Simulation summary

Compound; Space group; Case; Functional; Theoretical gap between filled and empty levels [eV]
Mg2Cd2Se3Te; C2; Sb_Se (site 2 of 2), sublattice concentration 1/12; HISS; 1.135